Calculated properties

Compound & Symmetry & System & Theory & Remark & Density of states at the Fermi level (per atom of the conductor) [states/(eV atom)] \\
\hline
CoSi & P2$_1$3 & freestanding 1.75-nm-thick (100)-oriented thin film, 32 atomic layers thick, Co/Si termination on both sides, each cut 0.87 Å above the adjacent Co/Si layer, ordered F adsorption on the top side at a coverage of 5.2 atoms/nm² & r²SCAN & magnetic here, unlike the bulk, perhaps spuriously; functionals differ widely on its moments & 0.290 \\